Task: estimate the r²SCAN+rVV10 result for double perovskite NaLa2IrO6.
Answer: calculated least direct gap 0.42 eV